DFT results

tetragonal Ba<sub>2</sub>HfSi<sub>2</sub>O<sub>8</sub> [P4bm] / DFT-LDA / lattice constant a 8.687 Å / lattice constant c 5.025 Å / density 5.581 g/cm³ / mean distance to the nearest neighbour 1.819 Å / mean distance from Hf to its 5 nearest neighbours 2.006 Å
trigonal HfSTe [P3m1] / PBE+D3(BJ) / lattice constant a 3.741 Å / lattice constant c 6.248 Å / density 7.417 g/cm³ / mean distance to the nearest neighbour 2.651 Å / mean spacing of the layers 6.247 Å